Simulation summary

* 4H-SiC (P63mc), Y on C's site, 4H polytype, quasi-cubic (k) C site, charge +2, 1 unpaired electron, Y relaxed off the site: PBEsol (remark: from a small supercell, whose images affect the defect strongly) smallest eigenvalue of the on-site force-constant matrix of Y 8.6 eV/Å², intermediate principal value of the onsite force-constant tensor Φii of the yttrium atom 17.9 eV/Å², maximum principal value of the onsite force-constant tensor Φii of the yttrium atom 36.8 eV/Å²
* β-Ga2O3 (C2/m, monoclinic), Y_Ga, charge-neutral, on the Ga(oct) sublattice: PBEsol smallest eigenvalue of the on-site force-constant matrix of Y 13.6 eV/Å², intermediate principal value of the onsite force-constant tensor Φii of the yttrium atom 19.3 eV/Å², maximum principal value of the onsite force-constant tensor Φii of the yttrium atom 22.6 eV/Å²
* zinc-blende AlP (F-43m, cubic), Y_Al, electrically neutral: HSE06 (remark: from a small supercell, whose images affect the defect strongly) Y self-force constant (same in all directions) 11.1 eV/Å²
* zinc-blende BP (F-43m, cubic), Y_B, charge-neutral defect, Y displaced from the lattice site after relaxation: PBEsol (remark: from a small supercell, whose images affect the defect strongly) smallest eigenvalue of the on-site force-constant matrix of Y 9.7 eV/Å², intermediate principal value of the onsite force-constant tensor Φii of the yttrium atom 24.2 eV/Å², maximum principal value of the onsite force-constant tensor Φii of the yttrium atom 24.2 eV/Å²
* cubic In2O3, Y_In, In site with C2 symmetry, neutral charge state: HSE06 smallest eigenvalue of the on-site force-constant matrix of Y 14.4 eV/Å², intermediate principal value of the onsite force-constant tensor Φii of the yttrium atom 17.4 eV/Å², maximum principal value of the onsite force-constant tensor Φii of the yttrium atom 19.1 eV/Å²
* GaP, Y_Ga, electrically neutral: PBEsol (remark: from a small supercell, whose images affect the defect strongly) Y self-force constant (same in all directions) 10.8 eV/Å²
* ZnO, Y_Zn, charge state +1: r²SCAN smallest eigenvalue of the on-site force-constant matrix of Y 15.4 eV/Å², intermediate principal value of the onsite force-constant tensor Φii of the yttrium atom 20.1 eV/Å², maximum principal value of the onsite force-constant tensor Φii of the yttrium atom 20.1 eV/Å²
* InAs, Y_In, electrically neutral: r²SCAN (remark: the host's gap nearly or wholly closes in this functional) Y self-force constant (same in all directions) 9.0 eV/Å²